Calculated properties

compound, symmetry, case, theory, remark, result
Fr2NaInF6(110), No. 225, 6.4 Å thick, HISS, doubtful: it includes the strain energy of another functional's geometry, surface energy 0.3 J/m²
Li3PS3O, No. 8, -, MACE-MPA-0 (machine-learned potential), -, volume 17 Å³ per atom